Calculated properties

Calculations on Cs2TlScF6 [Fm-3m] with r2SCAN shifted to the HSE06 gap+SOC yield a direct absorption onset at α = 10 μm⁻¹ of 6.06 eV, an absorption coefficient at 589 nm from direct transitions of 0.00 per μm and a limiting efficiency of a 0.5-micrometre-thick solar cell based on the direct absorption spectrum of 0.0 %.
Calculations on SrPd4Si12 [Im-3] with r2SCAN yield a R(450 nm) of 55 %, a R(550 nm) of 58 %, a R(633 nm) of 54 % and a R(650 nm) of 53 %.